DFT results

formula & system & functional & remark & nearest-neighbour distance d_NN of Te (neighbour: Si), charge 0 [Å] & distance of the Te atom from the lattice site, charge 0 [Å] \\
\hline
3C-carborundum & Te_C & DD-RSH-CAM & this charge state isn't settled & 2.37 & 0.02 \\